1. monoclinic Cu₃AsSe₂S₂ [C2]: r2SCAN mean vibrational frequency 168 1/cm, Debye temp. (from avg. phonon frequency) 323 K, largest gap in the vibrational density of states (VDOS) 30 1/cm, phonon zero-point energy EZP 31.3 meV/atom, isochoric specific heat capacity (298 K) 0.383 kJ/(kg K)
2. USb [Pm-3m]: r2SCAN+rVV10 average phonon frequency of the U atoms 80 1/cm, average phonon frequency of the Sb atoms 114 1/cm